DFT results

crystal	symmetry	case	functional	surface energy [J/m2]
BaSb2	C2/m	(010) surface, 10.3 Å film	GGA-PBE	0.4
MgScPtSi (10-10)	P63mc	d_slab = 3.7 Å	MACE-MPA-0 (machine-learned potential)	1.4